Computed values

| formula | symmetry | case | theory | mean distance to the closest neighbouring atom [Å] | slab thickness between the outermost nuclei [Å] | shortest nearest-neighbor distance [Å] |
|---|---|---|---|---|---|---|
| PdS | P42/mmc | (101) surface, 15.1 Å film | r²SCAN | 2.301 | 13.48 | 2.240 |